{"formula": "Si₆₃C₂₃H₁₄ glass (mass density 2.222 g cm⁻³)", "xc": "r²SCAN+rVV10", "remark": "a learned potential made the glass", "Young's modulus [GPa]": 119.260, "mean bond length [Å]": 2.132, "formation energy [eV/atom]": 0.225, "pressure [GPa]": -3.709}
{"formula": "Si₄₄H₃₅N₂₁ glass (mass density 2.354 g cm⁻³)", "xc": "r²SCAN+rVV10", "remark": "a learned potential made the glass", "Young's modulus [GPa]": 113.525, "mean bond length [Å]": 1.965, "formation energy [eV/atom]": -0.286, "pressure [GPa]": 5.509}
{"formula": "Si₈₅O₉H₆ glass (at.%, mass density 2.171 g cm⁻³)", "xc": "r²SCAN+rVV10", "remark": "a learned potential made the glass", "Young's modulus [GPa]": 96.452, "mean bond length [Å]": 2.297, "formation energy [eV/atom]": -0.119, "pressure [GPa]": -1.409}
{"formula": "B₄₇N₃₀H₂₃ glass (mass density 2.021 g cm⁻³)", "xc": "r²SCAN+rVV10", "remark": "a learned potential made the glass", "Young's modulus [GPa]": 156.128, "mean coordination": 3.751, "mean bond length [Å]": 1.559, "formation energy [eV/atom]": -0.580, "pressure [GPa]": 3.364}
{"formula": "B₅₄C₃₃N₁₃ glass (at.%, mass density 2.160 g cm⁻³)", "xc": "r²SCAN+rVV10", "remark": "a learned potential made the glass", "Young's modulus [GPa]": 231.999, "mean coordination": 3.603, "mean bond length [Å]": 1.587, "formation energy [eV/atom]": 0.023, "pressure [GPa]": -3.903}
{"formula": "Si₆₄B₃₆ glass (at.%, mass density 1.977 g cm⁻³)", "xc": "r²SCAN+rVV10", "remark": "a learned potential made the glass", "Young's modulus [GPa]": 102.418, "mean coordination": 4.420, "mean bond length [Å]": 2.143, "formation energy [eV/atom]": 0.405, "pressure [GPa]": -5.110}
{"formula": "Si₈₈C₁₂ glass (at.%, mass density 2.352 g cm⁻³)", "xc": "r²SCAN+rVV10", "remark": "a learned potential made the glass", "Young's modulus [GPa]": 129.704, "mean bond length [Å]": 2.270, "formation energy [eV/atom]": 0.270, "pressure [GPa]": -2.412}
{"formula": "C₃₉B₃₁H₃₀ glass (mass density 1.558 g cm⁻³)", "xc": "r²SCAN+rVV10", "remark": "a learned potential made the glass", "Young's modulus [GPa]": 96.225, "mean coordination": 3.730, "mean bond length [Å]": 1.596, "formation energy [eV/atom]": 0.183, "pressure [GPa]": -1.665}
{"formula": "B₆₇H₂₇C₆ glass (mass density 2.210 g cm⁻³)", "xc": "r²SCAN+rVV10", "remark": "a learned potential made the glass", "Young's modulus [GPa]": 286.612, "mean coordination": 5.907, "mean bond length [Å]": 1.743, "formation energy [eV/atom]": 0.196, "pressure [GPa]": 15.767}
{"formula": "Si₄₃B₅₇ glass (at.%, mass density 2.421 g cm⁻³)", "xc": "r²SCAN+rVV10", "remark": "a learned potential made the glass", "Young's modulus [GPa]": 185.758, "mean coordination": 5.047, "mean bond length [Å]": 1.996, "formation energy [eV/atom]": 0.261, "pressure [GPa]": -2.592}
{"formula": "Si₄₅H₂₈N₂₇ glass (mass density 1.981 g cm⁻³)", "xc": "r²SCAN+rVV10", "remark": "a learned potential made the glass", "Young's modulus [GPa]": 80.371, "mean coordination": 3.578, "mean bond length [Å]": 1.963, "formation energy [eV/atom]": -0.409, "pressure [GPa]": -1.764}
{"formula": "B₄₄H₂₈Si₂₈ glass (mass density 1.985 g cm⁻³)", "xc": "r²SCAN+rVV10", "remark": "a learned potential made the glass", "Young's modulus [GPa]": 102.120, "mean coordination": 5.233, "mean bond length [Å]": 1.945, "formation energy [eV/atom]": 0.114, "pressure [GPa]": 2.186}
{"formula": "amorphous Si36N34H30 at 2.530 g/cm³", "xc": "r²SCAN+rVV10", "remark": "a learned potential made the glass", "Young's modulus [GPa]": 144.977, "mean bond length [Å]": 1.776, "formation energy [eV/atom]": -0.618, "pressure [GPa]": 4.033}
{"formula": "Si₅₈H₄₂ glass (mass density 1.797 g cm⁻³)", "xc": "r²SCAN+rVV10", "remark": "a learned potential made the glass", "Young's modulus [GPa]": 49.367, "mean coordination": 3.986, "mean bond length [Å]": 2.342, "formation energy [eV/atom]": 0.169, "pressure [GPa]": 0.821}
{"formula": "Si₆₇N₃₃ glass (at.%, mass density 2.327 g cm⁻³)", "xc": "r²SCAN+rVV10", "remark": "a learned potential made the glass", "Young's modulus [GPa]": 141.801, "mean coordination": 3.580, "mean bond length [Å]": 2.050, "formation energy [eV/atom]": -0.395, "pressure [GPa]": -5.957}
{"formula": "Si₇₀N₃₀ glass (mass density 2.268 g cm⁻³)", "xc": "r²SCAN+rVV10", "remark": "a learned potential made the glass", "Young's modulus [GPa]": 120.085, "mean coordination": 3.623, "mean bond length [Å]": 2.085, "formation energy [eV/atom]": -0.329, "pressure [GPa]": -4.832}
{"formula": "Si₃₉C₂₉H₁₈N₁₄ glass (mass density 1.949 g cm⁻³)", "xc": "r²SCAN+rVV10", "remark": "a learned potential made the glass", "Young's modulus [GPa]": 118.806, "mean bond length [Å]": 1.869, "formation energy [eV/atom]": -0.129, "pressure [GPa]": -5.602}
{"formula": "Si₅₆B₄₄ glass (at.%, mass density 2.219 g cm⁻³)", "xc": "r²SCAN+rVV10", "remark": "a learned potential made the glass", "Young's modulus [GPa]": 141.959, "mean coordination": 4.690, "mean bond length [Å]": 2.084, "formation energy [eV/atom]": 0.314, "pressure [GPa]": -4.195}
{"formula": "Si₆₄C₁₉H₁₀N₇ glass (mass density 2.044 g cm⁻³)", "xc": "r²SCAN+rVV10", "remark": "a learned potential made the glass", "Young's modulus [GPa]": 94.816, "mean bond length [Å]": 2.106, "formation energy [eV/atom]": 0.141, "pressure [GPa]": -4.697}
{"formula": "C₅₇H₄₃ glass (mass density 2.481 g cm⁻³)", "xc": "r²SCAN+rVV10", "remark": "a learned potential made the glass", "Young's modulus [GPa]": 411.093, "mean coordination": 3.811, "mean bond length [Å]": 1.501, "formation energy [eV/atom]": 0.231, "pressure [GPa]": 30.814}
{"formula": "B₆₆C₃₄ glass (at.%, mass density 2.895 g cm⁻³)", "xc": "r²SCAN+rVV10", "remark": "a learned potential made the glass", "Young's modulus [GPa]": 518.979, "mean coordination": 5.177, "mean bond length [Å]": 1.677, "formation energy [eV/atom]": 0.364, "pressure [GPa]": 21.233}
{"formula": "Si₆₇H₃₃ glass (mass density 1.901 g cm⁻³)", "xc": "r²SCAN+rVV10", "remark": "a learned potential made the glass", "Young's modulus [GPa]": 62.724, "mean coordination": 3.988, "mean bond length [Å]": 2.351, "formation energy [eV/atom]": 0.196, "pressure [GPa]": 0.526}
{"formula": "Si₆₄C₁₀N₂₆ glass (at.%, mass density 2.445 g cm⁻³)", "xc": "r²SCAN+rVV10", "remark": "a learned potential made the glass", "Young's modulus [GPa]": 155.514, "mean bond length [Å]": 2.027, "formation energy [eV/atom]": -0.256, "pressure [GPa]": -4.926}
{"formula": "Si₁₂C₇₈N₁₀ glass (at.%, mass density 2.851 g cm⁻³)", "xc": "r²SCAN+rVV10", "remark": "a learned potential made the glass", "Young's modulus [GPa]": 372.826, "mean coordination": 3.407, "mean bond length [Å]": 1.570, "formation energy [eV/atom]": 0.370, "pressure [GPa]": 7.630}